DFT results

Al2B2N3Sb [P-6m2]; rev-vdW-DF2; density of electronic states g(E) within roughly 0.2 eV on either side of the Fermi level: 0.482 states/eV per atom
RuNiCu2 [P4/mmm, tetragonal]; LAK; density of electronic states g(E) within roughly 0.2 eV on either side of the Fermi level: 0.827 states/eV per atom; average electron speed at the Fermi level: 2.994 10⁵ m/s; DOS spin polarization near E_F: -64.11 %; highest spin magnetic moment among all atomic sites: 1.831 μ_B
TiSi [Cmmm]; LAK; density of electronic states g(E) within roughly 0.2 eV on either side of the Fermi level: 0.534 states/eV per atom; average electron speed at the Fermi level: 4.894 10⁵ m/s
Ga3PNSb [Imm2, orthorhombic]; DFT (LDA); density of electronic states g(E) within roughly 0.2 eV on either side of the Fermi level: 0.218 states/eV per atom
α-Cr; WC; density of electronic states g(E) within roughly 0.2 eV on either side of the Fermi level: 0.683 states/eV per atom; average electron speed at the Fermi level: 5.472 10⁵ m/s
TiP [P6_3/mmc, hexagonal]; RPBE (remark: doubtful: the average over energy may be far from the value at the Fermi level itself, and can even change the other way); density of electronic states g(E) within roughly 0.2 eV on either side of the Fermi level: 0.404 states/eV per atom
Ag2CuSn [P3m1, trigonal]; DFT-r2SCAN; density of electronic states g(E) within roughly 0.2 eV on either side of the Fermi level: 0.300 states/eV per atom
LiZrS2 [R3m, rhombohedral]; DFT-r2SCAN; density of electronic states g(E) within roughly 0.2 eV on either side of the Fermi level: 0.370 states/eV per atom; average electron speed at the Fermi level: 5.300 10⁵ m/s
MoSnS4 [C2/m, monoclinic]; rev-vdW-DF2; density of electronic states g(E) within roughly 0.2 eV on either side of the Fermi level: 0.422 states/eV per atom
antifluorite Mg2Pb, -1.5% biaxial strain in the (001) plane; DFT-PBE (remark: doubtful: the k-mesh, or the interpolation on it, may be too coarse); density of electronic states g(E) within roughly 0.2 eV on either side of the Fermi level: 0.111 states/eV per atom
In4GaBi5 [R3m, rhombohedral], +2.25% biaxial strain in the (0001) plane, other dimensions held; PBE+D3(BJ) (remark: doubtful); density of electronic states g(E) within roughly 0.2 eV on either side of the Fermi level: 0.126 states/eV per atom
CaBAs [C2/m, monoclinic], -2.4% biaxial strain in the (001) plane; DFT-PBEsol; density of electronic states g(E) within roughly 0.2 eV on either side of the Fermi level: 0.712 states/eV per atom; energy difference ΔE with respect to the unstrained lattice: 7.156 meV per atom; mean in-plane normal stress in the tension-positive convention: -2.168 GPa